Simulation summary

Al5Zn3 [No. 123] by r2SCAN meta-GGA → plasma frequency 10.11 eV, root mean square (RMS) electron velocity on the Fermi surface 13.6 ×10⁵ m/s, ρ·λ 6.97 ×10⁻¹⁶ Ω m², smallest intraband plasma frequency 8.87 eV, maximum Drude plasma frequency 10.68 eV, product of resistivity and electron mean free path along the most favourable axis 6.41 ×10⁻¹⁶ Ω m²
PbNa2F6 [No. 162] by r2SCAN meta-GGA → mh* (ab plane) 25 m_0, mh* along c 10 m_0
ScAc2Rb3S6 [No. 12] by r²SCAN+rVV10 → energy offset between the first and second valence bands 0.00 eV
Ba4GaSb4 [P42/nmc] by r²SCAN+rVV10 → real part ε1 of the complex permittivity for 633 nm light 8.8, absorptive part ε2 of the complex permittivity for 633 nm light 5.9
Pd2Sr2Si [No. 15] by r2SCAN meta-GGA → enthalpy of formation -0.70 eV/atom
Zn6Au2Zr [No. 12] by r2SCAN meta-GGA → plasma frequency 4.44 eV, root mean square (RMS) electron velocity on the Fermi surface 6.17 ×10⁵ m/s, ρ·λ 17.0 ×10⁻¹⁶ Ω m², smallest intraband plasma frequency 3.50 eV, maximum Drude plasma frequency 5.12 eV, product of resistivity and electron mean free path along the most favourable axis 13.1 ×10⁻¹⁶ Ω m²
PdIrRhFe [No. 99] by r2SCAN meta-GGA → Fe spin moment magnitude (with SOC) 3.22 μB, Rh spin moment magnitude (with SOC) 0.45 μB
Y3Rh2Ga9 [Immm] by r2SCAN meta-GGA → C44 84.3 GPa, C55 80.7 GPa, C66 76.1 GPa
AuCs2I4 [No. 123] by r²SCAN+rVV10 shifted to the HSE06 gap → static index of refraction (electronic only) 2.58, ε_inf 6.64, RI at 589 nm 2.00, optical birefringence (λ → ∞) 1.163, birefringence (λ = 589 nm) 0.322, photon energy at which the direct absorption coefficient reaches 1 μm⁻¹ 1.04 eV
IrMnBi2O8 [No. 65] by r²SCAN+U → resistivity × MFP, worst axis 85.2 ×10⁻¹⁶ Ω m²
Co9Zr2La [No. 166] by r2SCAN meta-GGA → Co 3d orbital occupancy per atom 7.8, occupied Co 3d band center relative to the Fermi level -2.60 eV
HfK3S3 [No. 12] by r²SCAN+rVV10 → effective mass mn* for electrons 14° away from [10−1] 1.0 m_0, me*[010] 1.3 m_0, effective mass mn* for electrons 7° away from [101] 2.7 m_0
Zn7PdSr2 [No. 115] by r2SCAN meta-GGA → real part ε1 of the complex permittivity for 633 nm light -16, absorptive part ε2 of the complex permittivity for 633 nm light 12
CrWY2Si2C [No. 8] by r2SCAN meta-GGA → magnetic moment on the tungsten atom -0.10 μB, magnetic moment on the chromium atom 0.96 μB, magnetic moment on the carbon atom -0.06 μB
NpY3Na3Te8 [No. 166] by r²SCAN+rVV10 → ⟨q_Bader⟩(Na) 0.85 e, ⟨q_Bader⟩(Y) 1.87 e, ⟨q_Bader⟩(Np) 1.72 e, ⟨q_Bader⟩(Te) -1.24 e
IrLa3C4 [No. 12] by r2SCAN meta-GGA → real part ε1 of the complex permittivity for 633 nm light -1.6, absorptive part ε2 of the complex permittivity for 633 nm light 9.2
MnK6Te4 [No. 186] by r²SCAN+rVV10 → mh* along c 1.0 m_0
CuCaRbF6 [No. 74] by r2SCAN meta-GGA → separation of the two highest valence bands in the VBM spin channel 0.50 eV
ZnMg3Y [No. 11] by r2SCAN meta-GGA → resistivity × MFP, worst axis 27.7 ×10⁻¹⁶ Ω m²
hexagonal NiTe by r2SCAN meta-GGA → reflectance dip wavelength 410 nm, reflectance R(λ_dip) 32 %
SnZn2Ag5 [No. 71] by r2SCAN meta-GGA → Sn 5p orbital occupancy per atom 3.1, occupied Sn 5p band center relative to the Fermi level -3.47 eV
Re4YSi2 [No. 136] by r2SCAN meta-GGA → enthalpy of formation -0.52 eV/atom
VNbPaO6 [No. 163] by r²SCAN+U → electron effective mass 5.50 m_0
NbV3P6O24 [No. 1] by r²SCAN+U → C44 51.5 GPa, C55 47.9 GPa, C66 59.4 GPa, C14 -15.2 GPa, C15 -9.9 GPa, C16 -2.6 GPa